Computed values

When C14H28N4O18S2V2 [P-1] is calculated with r²SCAN+rVV10, the energy above hull is 130 meV/atom, the cohesive energy is 4.62 eV/atom and the density is 1.99 g/cm³.